{"formula": "beta-Si3N4", "case": "N_i defect, charge 0, spin 1/2, about Cs symmetry, nucleus: N with 1 N at 1.31 Å and 2 Si at 1.70 to 1.75 Å, part of the defect, 1.31 Å from the atom with the most spin", "xc": "DD-PBE0 on HSE06 geometries", "remark": "the sign means little, as η is near 1", "¹⁴N quadrupole coupling constant e²qQ/h [MHz]": 2.85}
{"formula": "Si2N2O", "sg": "Cmc21", "case": "B on Si's site next to interstitial H, charge +1, spin 1/2, about C1 symmetry, nucleus: N with 1 B at 1.64 Å and 2 Si at 1.80 to 1.82 Å, with the most spin", "xc": "r²SCAN on HSE06 geometries", "¹⁴N quadrupole coupling constant e²qQ/h [MHz]": 2.77, "integrated spin magnetization in the atom's Voronoi volume [electrons]": 0.658}
{"formula": "GaN", "case": "nearest-neighbor Vac_N–Vac_Ga pair, charge +3, spin 3/2, about Cs symmetry, nucleus: N with 4 Ga at 1.93 to 1.96 Å, 2.99 Å from the atom with the most spin, mean of 2 alike", "xc": "r²SCAN on HSE06 geometries", "remark": "a state with opposed spins is lower; the ground state is unsure", "¹⁴N quadrupole coupling constant e²qQ/h [MHz]": 0.26, "integrated spin magnetization in the atom's Voronoi volume [electrons]": 0.049}
{"formula": "AlN", "case": "Al_i defect, charge +2, spin 1/2, about C3v symmetry, nucleus: N with 4 Al at 1.88 to 1.90 Å, 2.71 Å from the atom with the most spin, mean of 3 alike", "xc": "hybrid DFT (HSE06)", "remark": "this charge is never the stable one; the sign means little, as η is near 1", "¹⁴N quadrupole coupling constant e²qQ/h [MHz]": 0.21, "electric field gradient asymmetry parameter": 0.95}